Calculations on a (111) superlattice of perovskite SrTiO3 and BaTiO3 (2 and 2 cation planes in turn, stress-free, space group Cm, pseudocubic axes a ≤ b ≤ c) with DFT-LDA (remark: not checked against measurements) yield a lattice constant a of 3.900 Å, a b lattice parameter of 3.900 Å, a unit cell parameter c of 3.904 Å, a V/f.u. of 59.39 Å3, a mean octahedron–anion–octahedron bond angle of 175.7 deg and a maximum lattice angle deviation from 90° of 0.1 deg.